First-principles data

Q: What does PW91 give for TaNb2Ru3 (space group P4/mmm) (-3.6% biaxial strain in the (100) plane, other dimensions held)?
A: The DOS near EF (about ±0.2 eV) is 1.004 states/eV per atom.